Calculated properties

Compound; Symmetry; Method; Unit cell dimension a [Å]; Unit cell dimension c [Å]; Mass per unit volume [g cm⁻³]; Average nearest-neighbour interatomic distance [Å]; Shortest center-to-vertex distance in the Bi coordination polyhedron [Å]; Longest Bi–X distance (X = first-shell neighbor) [Å]; experimental value
HP-Bi2O3; P31c; DFT (r2SCAN); 7.802; 6.085; 9.648; 2.122; 2.117; 2.412; Bi2O3 (α (bismite), P21/c): density = 9.371 g/cm³ (X-ray)